Computed values

Formula  Symmetry  System  Functional  Remark  Result  experiment
Bi$_{2}$FeGaO$_{6}$  P1  -  r2SCAN+U  -  magnetic moment 0.00 μB per atom  -
HfZr$_{3}$O  Pm$\bar{3}$m  -  r²SCAN  -  density 8.34 g/cm³; energy above competing phases 40 meV/atom; cohesive energy 6.44 eV/atom; states at Fermi level 0.68 per eV per atom  -
V$_{6}$ReGa  Pm$\bar{3}$  -  r²SCAN  -  formation energy -0.25 eV per atom  -
CdTe  P6$_{2}$22  -  G0W0 with spin-orbit coupling  -  calculated band gap 0.95 eV  CdTe (zincblende, F-43m): band gap 1.4 eV
SmNb$_{2}$N$_{4}$  Pnma  (101) surface plane  r²SCAN  -  surface energy 1.52 J/m²  -
Y$_{5}$Zr$_{3}$N$_{8}$  R$\bar{3}$m  interstitial Se atom  r²SCAN  with one N atom pushed out of its site, with the framework broken  binding energy of one added Se atom -4.27 eV  -
ZnIn$_{2}$SnP$_{4}$  I$\bar{4}$  neutral Zn monovacancy, μ_Zn at the Zn-rich limit  r²SCAN  -  formation energy 3.47 eV  -
Cu$_{4}$InSn  F$\bar{4}$3m  non-spin-polarized  r²SCAN  -  density 9.02 g/cm³; cohesive energy 3.50 eV/atom; states at Fermi level 0.222 per eV per atom  -
FeAs3O6  Cmc21  (100) surface, slab: large  r²SCAN  -  adsorption energy of CO by r2SCAN 0.00 eV  -
Cu$_{2}$ZrTe$_{3}$  C2/m  -  PBEsol  -  mean surface energy of the equilibrium shape 0.336 J/m²; share of the equilibrium shape on its main form of face 44 %; flatness of the equilibrium shape 1.69; elongation of the equilibrium shape 1.5; sphericity of the equilibrium shape 0.80; formation energy of a 5 nm particle -0.423 eV per atom  -
TaW  Fd$\bar{3}$m  -  r²SCAN  -  mean energy of a set of vacancies 3.92 eV  -
Ba$_{3}$B$_{2}$N$_{4}$  P2$_{1}$2$_{1}$2$_{1}$  -  r2SCAN+rVV10  -  shear modulus 23 GPa; Young's modulus 63 GPa  -
Zr2GeTe  P63/mmc  -  PBEsol  -  bulk modulus 109 GPa  -
Y$_{5}$Co$_{5}$Ga  Cmcm  -  r²SCAN  -  largest atomic moment 1.45 μB; magnetisation 0.00 T; size of the spin polarisation at Fermi level 0.00 %; lead of parallel spins over the best other order -7 meV per magnetic atom  -
inverse trirutile Cr2WO6  P42/mnm  (001) surface, on: cation  r2SCAN+U  -  adsorption energy of H2O on a metal or metalloid ion -1.45 eV; adsorption energy of NH3 on a metal or metalloid ion -1.43 eV; adsorption energy of H2O on a metal or metalloid ion less that of NH3 -0.02 eV  -
Li2SnF6  P42/mnm  -  HSE06  -  magnetic moment 0.00 μB per atom  -